| crystal | case | theory | remark | result |
|---|---|---|---|---|
| HfHF2⁺ formation from gas-phase HfHF3 (e⁻ + HfHF3 → HfHF2⁺ + F + 2e⁻) | - | ωB97M-V//ωB97X-D3(BJ) | not checked against measurements | thermochemical threshold at 0 K 14.79 eV |
| amorphous 1:3:2 indium-gallium-zinc oxide | Zn atom (bonded to 4 O; 3.48 Å from the defect) at an O vacancy (charge 0; the missing O was bonded to 3 In and 1 Ga; nearest metals Ga at 1.7 Å, In at 2.2 Å, In at 2.5 Å, In at 2.6 Å and Zn at 3.1 Å) | DFT-r2SCAN | not checked against measurements; a learned potential made the glass; with the core hole its sign may differ | Zn 1s XPS binding energy shift (initial-state approximation) referenced to the mean of all Zn sites in the defect-free film -0.16 eV; initial-state contribution to the Zn 1s binding energy shift, referenced to the same atom with no defect present 0.12 eV |
| diamond cubic Si | boron–nickel complex (B_Si–Ni_i), total magnetic moment 1 μB for q = 0 and 0 μB for q = -1 | DD-r²SCAN + one-dimensional multiphonon theory with HSE06 coupling | from an extrapolated curve; other routes probably dominate; such values missed their lab check badly, and real capture can be far faster | σp (direct multiphonon, 300 K, q = -1) 4e-15 cm² |
| amorphous Al2O3 with 7.2 OH groups/nm² | C atom (in CH2O; bonded to 2 H and O, and to O of the surface) of reacted HCHO (turned into CH3O2 (with OH from the slab, on Al)), adsorbate coverage of 0.90 per nm² | r²SCAN+rVV10 | one small patch, and a learned potential made the glass; the surface is metastable, as it has a lower form; other products may be lower | length of the C–H bond 1.10 angstrom; length of the C–O bond 1.37 angstrom; C–O(surf) bond length 1.45 angstrom; vertical distance above the highest heavy atom of the adsorbate-free surface 0.0 angstrom |
| cubic SiC (3C, F-43m) doped with 4.5×10²⁰ cm⁻³ Al (0.926% of the Si sites) | neutral dopants in a periodic supercell, undoped r2SCAN lattice parameters, without SOC | DFT-r2SCAN | the same calculation in HSE06 missed its lab check | computed dopant-induced band-gap change ΔEg between host-derived band edges -0.022 eV |
| Al- and Ta-codoped o-HfO2 (Pca2₁), Al at 6.25% and Ta at 6.25% of the cation sublattice | stress-free, one Hf28Al2Ta2O64 SQS, monodomain, 1 = long axis, 3 = polarization direction with fluorite as the nonpolar reference | DFT (LDA) | not checked against measurements | piezoelectric strain coefficient d33 -2.4 pm/V; piezoelectric strain coefficient d31 -3.3 pm/V; piezoelectric strain coefficient d32 -1.7 pm/V; piezoelectric strain coefficient d15 -3.1 pm/V; piezoelectric strain coefficient d24 8.3 pm/V; d33,f piezo coefficient of a clamped thin film (c-axis direction) -3.92 pm/V |
| CH3O on the (0001) surface of ruthenium precovered with 11.8 oxygen atoms per nm² | slab cell with a surface area of 1.02 nm² | rev-vdW-DF2 | - | shortest O–Ru bond length between adsorbate and surface 2.12 angstrom; length of the C–H bond in the adsorbed state 1.10 angstrom; length of the C–O bond in the adsorbed state 1.44 angstrom |
| Si27C18O45H54 model of porous organosilicate glass (SiCOH) with two methyls for every three silicon atoms | reaction Si-O + H2O → Si-OH + H-O of one molecule with one Si-O bond, attack on the Si of an SiO4 unit at one 1.61 Å bond chosen for a low saddle point, leaving O shared by 2 Si with a bridging angle of 148° | r²SCAN on r²SCAN+rVV10 geometries | barely checked against measurements; the glass is a bond-switching model; probably about 0.2 eV too low, to judge by coupled cluster on molecules | transition state energy ETS (referenced to the free gas and pristine glass) 1.11 eV; barrier to reaction from the molecule's energetically most favourable state beside the bond 1.33 eV |
| Br/Cu(110) with 2.8 Br atoms nm⁻² adsorbed on the originally clean surface | 0.72 nm² slab cell | rev-vdW-DF2//r²SCAN+rVV10 | r2SCAN+rVV10 missed its lab check on level shifts | work function Φ 5.31 eV; shift in work function (ΔΦ) caused by the surface modification 0.59 eV |
| atomic H adsorbed on fluorinated monoclinic HfO2(001), with 7.6 bridging F per nm² | 0.95 adsorbates per nm² | r²SCAN+rVV10 | one of several forms of this termination; the surface is metastable, as it has a lower form | shortest bond from adsorbate H to surface O 0.96 angstrom |
| Ga- and Ta-codoped o-Hf0.5Zr0.5O2 (Pca2₁), Ga at 3.12% and Ta at 3.12% of the cation sublattice | stress-free, one Hf15Zr15GaTaO64 SQS, monodomain, 1 = long axis, 3 = polarization direction with fluorite as the nonpolar reference | DFT-PBEsol | not checked against measurements | C44 82 GPa; C55 83 GPa; C66 120 GPa |
| amorphous In-Ga oxide (In:Ga = 1:5) | O atom (bonded to 3 Ga at 1.81 to 2.07 Å), defect-free, quenched sample 1 | r²SCAN with semicore states | such values missed their lab check; a learned potential made the glass | C_Q (e²qQ/h) of ¹⁷O 6.28 MHz |